Simulation summary

PET-MAD, on structures that it relaxed and DFT didn't predicts that a (001)-oriented orthorhombic Cu3Ge surface (remark: on (001), with the saddle 0.05 eV below the gas) has a H2S dissociation barrier starting from the gas-phase molecule, with energies and relaxed structures from a machine-learned interatomic potential of 0.00 eV.